DFT results

Crystal & Method & Ta-O distance in the transition state (breaking bond) [Å] & Magnitude of the transition state's imaginary frequency (rigid slab) [cm-1] & Net Bader charge on the adsorbate in the transition state [e] & Zero-point correction to the forward barrier [eV] \\
\hline
the reaction Ta(CH3O)4(NH2)* → Ta(CH3O)3(NH2)* + CH3O* on N-terminated ε-TaN(10-11) & rev-vdW-DF2 & 3.19 & 82 & -0.75 & 0.00 \\